[DFT (r2SCAN)] SnGeSeTe in SnS-type monolayer form, Ge and Te up, Sn and Se down, in a form that is relaxed from a start with the two planes slid opposite ways, and the metals close together between the chalcogens, on the polar form's lattice (remark: not checked against measurements): energy measured from that of the polar phase = 38.89 meV per 4-atom cell
[r2SCAN+rVV10] ML SiTe (structure type: SnS), diagonal polar variant, own equilibrium lattice constants (remark: not checked against measurements; the gap closes away from the polar form, so it's sensitive to the k-mesh; the gap closes, so it's sensitive to the k-mesh): energy measured from that of the polar phase = 35.89 meV per 4-atom cell
[DFT-LDA] ML GeSe (structure type: SnS), at -1% biaxial strain, in a form that is relaxed from a start with the two planes slid opposite ways, and the metals close together between the chalcogens, on the polar form's lattice (remark: not checked against measurements): energy measured from that of the polar phase = 130.91 meV per 4-atom cell
[DFT (PBEsol)] an SnS-type monolayer of SnGeSSe (Ge and S above, Sn and Se below), in a form that is relaxed from a start with the two planes slid opposite ways, and the metals close together between the chalcogens, on the polar form's lattice (remark: not checked against measurements): energy measured from that of the polar phase = 34.00 meV per 4-atom cell
[DFT (r2SCAN)] SnS-type monolayer of SnGeS₂ (Ge and S above, Sn and S below), in a form with the cell's two metals shifted opposite ways, on the polar form's lattice (remark: not checked against measurements): energy measured from that of the polar phase = 175.49 meV per 4-atom cell